Calculated properties

With PBEsol, we obtain for Co1 Cu1 S2 Y4 (space group Amm2) a formation energy of -1.19 eV/atom.
With r²SCAN, we obtain for Al1 As1 In2 N2 (space group P3m1) a formation energy of -0.29 eV/atom.
Calculations on Ag1 Ba5 Zn4 (space group P4/mmm) with r²SCAN yield a formation energy of -0.17 eV/atom.
Calculations on In2 Mg1 S1 Se1 Te2 (space group P1) (50% unlike-species pairs, P1 ordering) with r²SCAN yield a formation energy of -0.77 eV/atom.